Y₃Sc₃IrSi₂ (space group P6̄2m) | r²SCAN | DOS at the Fermi level: 0.68 per eV per atom
Y₈P₄S₃ (space group C2/m) | r²SCAN | DOS at the Fermi level: 0.43 per eV per atom
Sc3Mo2Si3 (space group P63/mcm) | r²SCAN | DOS at the Fermi level: 0.46 per eV per atom
Ca₂Zn₆Ge₃ (space group P6̄2m) | r²SCAN | DOS at the Fermi level: 0.18 per eV per atom
Sn₃AsTe₂ (space group I4/mmm) | r2SCAN+rVV10 | DOS at the Fermi level: 0.49 per eV per atom
CuCrSe₄ (space group P2₁/c) | r²SCAN | DOS at the Fermi level: 0.26 per eV per atom
Sr₂MgAg₂ (space group P4/mbm) | r²SCAN | DOS at the Fermi level: 0.63 per eV per atom
CeAu₃Al₇ (space group R3̄c) | r²SCAN | DOS at the Fermi level: 0.27 per eV per atom